Within GFN1-xTB (tight binding), ordered Sn0.1Si0.4Ge0.5 [R3m, no. 160] ((0001)-plane biaxial strain: -1%) is found to have a density of states within about 0.2 eV of the Fermi level of 0.079 states/eV per atom.